r2SCAN+rVV10 predicts that the band of the antisymmetric deformation of CH3 bonded to C (mixed with the antisymmetric deformation of CH3 bonded to O; 2 modes per cell) at the reacting site after the step O-H* + Si(nPr)(OMe)3 → O-Si(nPr)(OMe)2* + MeOH on α-cristobalite SiO2(101) surface with 4.9 single silanol groups per nm² (cell covering 1.6 square nanometres) (remark: such values missed their lab check in r2SCAN+rVV10; the product may have lower forms) has a harmonic wavenumber (intensity-weighted mean) of 1481 cm-1 and a harmonic wavenumber with D in place of H of 1064 cm-1. DFT (r2SCAN) predicts that an H atom (neighbours In at 1.73 Å (which has 5 O); nearest O at 2.43 and 2.68 Å) at an O vacancy holding two H (charge 0; as two H on metals; the missing O was bonded to 1 In, 1 Ga and 2 Zn; nearest metals Ga at 1.9 Å, Zn at 2.1 Å, Zn at 3.1 Å, In at 3.3 Å and In at 3.4 Å) in non-crystalline InGaZnO4 formed by cooling at 270 kelvin per picosecond (remark: such values missed their lab check, which had only other elements; a learned potential made the glass; includes a lasting rearrangement of the glass) has a quadrupole coupling C_Q of ²H of 0.062 MHz and a field-gradient asymmetry η of 0.06.